Calculated properties

| crystal | space group | theory | bulk modulus [GPa] |
|---|---|---|---|
| tetragonal ScMo2Si2 | #127 | PBEsol | 185 |